weberite-type Gd₃TaO₇ in C222₁, Se incorporated on the O sublattice (Se_O) (site 3 of 5), 1 in 28 by GGA-PBEsol => net spin moment of the cell 84 μB, largest spin moment on one atom 6.854 μB